Calculated properties

When PbHgSe2 (space group R3m) is calculated with r2SCAN+D3(BJ) (remark: doubtful: it includes the strain energy of another functional's geometry), the formation energy is -0.26 eV per atom.

We ran PET-OMat-S (machine-learned potential) on WPtSe4 (space group P2/m) (remark: doubtful: it includes the strain energy of another functional's geometry) and found that its formation energy is -0.19 eV per atom.

We ran DFT (PBEsol) on zinc-blende WC and found that its formation energy is 0.54 eV per atom. When WC (hexagonal, P-6m2) is measured, the formation enthalpy is -9.1 kcal/mol.

We ran SevenNet-0 (machine-learned potential) on ordered Sn0.3Ge0.3Si0.4 (space group Imm2) and found that its formation energy is 0.08 eV per atom.

When ordered In0.75Ga0.25P (space group P-43m) is calculated with DFT (PBEsol), the formation energy is -0.24 eV per atom.

We ran DFT (PBEsol) on cubic SrZrO3 (space group Pm-3m) and found that its formation energy is -3.34 eV per atom. As measured, SrZrO3 (Pnma) has a formation enthalpy of -422.6 kcal/mol (298 K).

We ran DFT (PBE) on Sc3FeC4 (space group Immm) and found that its formation energy is -0.51 eV per atom.

We ran DFT (PBEsol) on ordered AlP0.5As0.5 (space group Pm) and found that its formation energy is -0.50 eV per atom.